Simulation summary

Compound	Space group	Method	Remark	Energy of mixing from NiSi and NiGe in the P213 structure [meV/atom]
ordered NiSi0.875Ge0.125	R3	OFR2	doubtful: it includes the strain energy of another functional's geometry	8.247